compound & case & theory & remark & electronic energy of the product complex relative to the isolated reactants [kJ/mol] \\
\hline
Si-O bond cleavage in Si(OH)2F-OH by HF in aqueous solution & 3 further explicit waters, etchant at 1 mol/L, associative path & ωB97M-V/SMD//B3LYP-D4 & this method missed its lab check & -59.1 \\